With HSE03, we obtain for BaSr8MgLa2 intermetallic (space group Imm2) a calculated bandgap of 0.00 eV.
Calculations on the (010) surface of Sr3Al2Si2 (space group Immm) (7.1 Å film) with PBEsol yield a density of states N(E) averaged over approximately EF ± 0.2 eV of 0.622 states/eV per atom.
With PBEsol, we obtain for the (010) face of hafnium zirconium nitride (HfZr2N) (space group Immm) (t_film = 8.8 Å) a surface energy per unit area of 1.87 J/m².
Calculations on an arsenic atom occupying a cobalt lattice site in L21 Co2MnGe (doped with 25% arsenic) with r2SCAN+rVV10 yield a density of states N(E) averaged over approximately EF ± 0.4 eV of 0.551 states/eV per atom, a spin polarization around the Fermi energy of -25.46 %, a total spin moment ms of the cell of 9.886 Bohr magnetons and a largest atomic spin magnetic moment of 3.635 Bohr magnetons.